Computed values

| formula | system | functional | quadrupole coupling eQVzz/h of ¹⁴N [MHz] | net spin on the atom (in its Voronoi cell) [electrons] |
|---|---|---|---|---|
| beta-trisilicon tetranitride | vacancy on the N sublattice (VN), charge 0, spin 1/2, on the N site with 3 Si at a mean 1.73 Å, about Cs symmetry, nucleus: N with 3 Si at 1.73 Å, 4.37 Å from the atom with the most spin, mean of 2 alike | r²SCAN on HSE06 geometries | -2.28 | 0.005 |